Simulation summary

RPBE gives diffusion of the pair of substitutional Mo and a vacancy on Si sites along the (110) twin boundary in MnP-type NiSi (remark: not checked against measurements; a path might leave an antisite behind) a ΔEm ([001]) of 1.86 eV, a ΔEm ([1-10]) of 1.86 eV, a lowest activation energy for migration along the boundary minus that in the bulk of 0.59 eV and a migration barrier in the easiest direction minus the bulk's, plus the segregation energy of -1.13 eV.
RPBE predicts that interstitial B diffusion along the Σ3 (111)[1-10] symmetric tilt boundary of CsCl-type NiAl (remark: not checked against measurements) has a ΔEm ([1-10]) of 0.26 eV, a ΔEm ([11-2]) of 0.26 eV, a lowest activation energy for migration along the boundary minus that in the bulk of 0.09 eV and a migration barrier in the easiest direction minus the bulk's, plus the segregation energy of -1.08 eV.
PBEsol gives diffusion of the pair of substitutional Ta and a vacancy on Al sites along the Σ5 (310)[001] symmetric tilt grain boundary in L12 Al3Sc (remark: not checked against measurements) a ΔEm ([001]) of 2.01 eV, a ΔEm ([1-30]) of 3.69 eV, a lowest activation energy for migration along the boundary minus that in the bulk of 0.52 eV and a migration barrier in the easiest direction minus the bulk's, plus the segregation energy of -1.91 eV.